O4Sr2W (I4/mmm, #139), +3% biaxial strain in the (100) plane / r2SCAN meta-GGA / perpendicular strain ε_⊥ along the (100) normal: -2.557 %
C2N2O6S2 (C2/c, #15), at 6 GPa / rVV10 / conduction-band effective mass: 2.37 m_0
C28H26Ge2 (P-1, #2) / rVV10 / Hill-averaged shear modulus G_H: 3.96 GPa / polycrystalline Young's modulus (Hill): 10.13 GPa / Hill-averaged Poisson ratio: 0.279
La4Pd3Rh (P-1, #2), P1 order with 50% unlike pairs / r2SCAN meta-GGA / V/N: 25 Å3/atom